First-principles data

Task: estimate the rMS-RPBEl result for the neutral point defect Y<sub>i</sub> in Y<sub>4</sub>AsSe<sub>3</sub> (space group No. 221) (32-atom supercell).
Answer: electronic density of states near the Fermi level (within about 0.4 eV) 0.445 states/eV per atom